{"formula": "CO2", "sg": "C2", "xc": "HSE06", "computed band gap [eV]": 7.30}
{"formula": "MnTeCl6", "sg": "Pnn2", "xc": "r2SCAN+rVV10", "computed band gap [eV]": 2.18}
{"formula": "Li2C2O4·10H2O", "sg": "P-1", "xc": "r2SCAN+rVV10", "computed band gap [eV]": 4.00}
{"formula": "SrZr2NbN5", "sg": "Pbca", "xc": "r²SCAN", "computed band gap [eV]": 0.98}